Task: estimate the r²SCAN+rVV10 result for C8H20N14Ni in P-1, no. 2.
Answer: Ni 3d orbital occupancy per atom 8.3, normalized first moment of the occupied Ni 3d projected density of states about the VBM -1.80 eV, C 2p orbital occupancy per atom 2.6, normalized first moment of the occupied C 2p projected density of states about the VBM -5.81 eV, N 2p orbital occupancy per atom 3.3 and normalized first moment of the occupied N 2p projected density of states about the VBM -5.32 eV

Task: estimate the DFT (r2SCAN) result for gallium titanium nitride (Ga2Ti5N3) in R-3m, no. 166.
Answer: Ga 4s orbital occupancy per atom 1.2, centre of gravity of the occupied Ga 4s states with respect to the Fermi energy -6.37 eV, Ga 4p orbital occupancy per atom 2.3, centre of gravity of the occupied Ga 4p states with respect to the Fermi energy -3.02 eV, Ti 3d orbital occupancy per atom 2.7 and centre of gravity of the occupied Ti 3d states with respect to the Fermi energy -2.87 eV

Task: estimate the r²SCAN+rVV10 result for PdSe2O5 in C2/c.
Answer: Pd 4d orbital occupancy per atom 8.5, normalized first moment of the occupied Pd 4d projected density of states about the VBM -1.66 eV, Se 4p orbital occupancy per atom 2.0, normalized first moment of the occupied Se 4p projected density of states about the VBM -5.92 eV, O 2p orbital occupancy per atom 4.7 and normalized first moment of the occupied O 2p projected density of states about the VBM -4.21 eV

Task: estimate the DFT (r2SCAN) result for intermetallic BaIr4In6 in I-42m, no. 121.
Answer: Ba 5p orbital occupancy per atom 5.9, centre of gravity of the occupied Ba 5p states with respect to the Fermi energy -13.30 eV, Ir 5d orbital occupancy per atom 8.2, centre of gravity of the occupied Ir 5d states with respect to the Fermi energy -2.20 eV, In 5s orbital occupancy per atom 1.3 and centre of gravity of the occupied In 5s states with respect to the Fermi energy -5.29 eV

Task: estimate the DFT (r2SCAN) result for BaRh4Ge6 in I-42m.
Answer: Ba 5p orbital occupancy per atom 5.9, centre of gravity of the occupied Ba 5p states with respect to the Fermi energy -13.05 eV, Rh 4d orbital occupancy per atom 8.4, centre of gravity of the occupied Rh 4d states with respect to the Fermi energy -3.19 eV, Ge 4s orbital occupancy per atom 1.5 and centre of gravity of the occupied Ge 4s states with respect to the Fermi energy -8.84 eV

Q: What does DFT (r2SCAN) give for Ca2Cu4AsP3 in P-4m2, no. 115?
A: The P 3p orbital occupancy per atom is 4.3 and the centre of gravity of the occupied P 3p states with respect to the Fermi energy is -3.76 eV.

Q: What does DFT (r2SCAN) give for uranium beryllide (UBe13) in Fm-3c, no. 226?
A: The U 6d orbital occupancy per atom is 2.7, the centre of gravity of the occupied U 6d states with respect to the Fermi energy is -2.80 eV, the U 5f orbital occupancy per atom is 2.7 and the centre of gravity of the occupied U 5f states with respect to the Fermi energy is -0.50 eV.

Q: What does r²SCAN+U give for monoclinic CeTaO4 in P21/c?
A: The O 2p orbital occupancy per atom is 4.8 and the normalized first moment of the occupied O 2p projected density of states about the VBM is -4.82 eV.

Task: estimate the DFT (r2SCAN) result for rubidium yttrium osmium oxide (Rb2YOsO6) in Fm-3m, no. 225.
Answer: Rb 4p orbital occupancy per atom 5.9, centre of gravity of the occupied Rb 4p states with respect to the Fermi energy -10.05 eV, Y 4d orbital occupancy per atom 1.3, centre of gravity of the occupied Y 4d states with respect to the Fermi energy -4.07 eV, Os 5d orbital occupancy per atom 4.8 and centre of gravity of the occupied Os 5d states with respect to the Fermi energy -6.32 eV

Task: estimate the DFT (r2SCAN) result for Ba3InTe2O9 in P-3m1, no. 164.
Answer: Te 5s orbital occupancy per atom 1.4, centre of gravity of the occupied Te 5s states with respect to the Fermi energy -9.52 eV, Te 5p orbital occupancy per atom 1.6, centre of gravity of the occupied Te 5p states with respect to the Fermi energy -7.03 eV, O 2p orbital occupancy per atom 5.0 and centre of gravity of the occupied O 2p states with respect to the Fermi energy -4.30 eV

Q: What does DFT (r2SCAN) give for intermetallic ScTaRh2 in P4/mmm, no. 123?
A: The Sc 3d orbital occupancy per atom is 1.8, the centre of gravity of the occupied Sc 3d states with respect to the Fermi energy is -2.73 eV, the Ta 5d orbital occupancy per atom is 3.8, the centre of gravity of the occupied Ta 5d states with respect to the Fermi energy is -3.00 eV, the Rh 4d orbital occupancy per atom is 8.3 and the centre of gravity of the occupied Rh 4d states with respect to the Fermi energy is -3.26 eV.

Q: What does DFT (r2SCAN) give for Ti4AuGeC2 in P-6m2, no. 187?
A: The Ge 4p orbital occupancy per atom is 2.9, the centre of gravity of the occupied Ge 4p states with respect to the Fermi energy is -3.17 eV, the C 2p orbital occupancy per atom is 3.4 and the centre of gravity of the occupied C 2p states with respect to the Fermi energy is -3.50 eV.

Q: What does r²SCAN+U give for Sr3MnNb2O9 in P-3m1?
A: The Mn 3d orbital occupancy per atom is 5.2, the normalized first moment of the occupied Mn 3d projected density of states about the VBM is -2.43 eV, the Nb 4d orbital occupancy per atom is 2.6, the normalized first moment of the occupied Nb 4d projected density of states about the VBM is -5.58 eV, the O 2p orbital occupancy per atom is 5.1 and the normalized first moment of the occupied O 2p projected density of states about the VBM is -4.05 eV.

Q: What does DFT (r2SCAN) give for Sc2NiSi3 in Fmmm?
A: The Sc 3d orbital occupancy per atom is 1.9, the centre of gravity of the occupied Sc 3d states with respect to the Fermi energy is -2.21 eV, the Ni 3d orbital occupancy per atom is 8.9, the centre of gravity of the occupied Ni 3d states with respect to the Fermi energy is -2.37 eV, the Si 3p orbital occupancy per atom is 3.2 and the centre of gravity of the occupied Si 3p states with respect to the Fermi energy is -3.81 eV.

Task: estimate the DFT (r2SCAN) result for intermetallic RuCuZnAl in Pmmm, no. 47.
Answer: Al 3p orbital occupancy per atom 2.4 and centre of gravity of the occupied Al 3p states with respect to the Fermi energy -4.45 eV

Q: What does DFT (r2SCAN) give for YAuOTe in Cmme, no. 67?
A: The Y 4d orbital occupancy per atom is 1.4, the normalized first moment of the occupied Y 4d projected density of states about the VBM is -4.55 eV, the Au 5d orbital occupancy per atom is 9.7, the normalized first moment of the occupied Au 5d projected density of states about the VBM is -4.31 eV, the O 2p orbital occupancy per atom is 4.9 and the normalized first moment of the occupied O 2p projected density of states about the VBM is -4.56 eV.